{"formula": "VBeAsO6", "sg": "P1", "xc": "HSE06", "theoretical least direct gap [eV]": 4.20}
{"formula": "triiron aluminide (Fe3Al)", "sg": "P63/mmc", "xc": "r2SCAN", "net magnetic moment [μB/atom]": 1.83, "experimental value": "Fe3Al (Fm-3m): saturation moment per atom 1.3 μB"}
{"formula": "VTaGeC", "sg": "P-3m1", "xc": "r2SCAN", "density [g/cm³]": 10.12, "energy above competing phases [meV/atom]": 38, "cohesive energy [eV/atom]": 6.54, "states at Fermi level [per eV per atom]": 0.49}
{"formula": "K3Hg2Sc3O8", "sg": "P-1", "xc": "r2SCAN", "bulk modulus [GPa]": 64}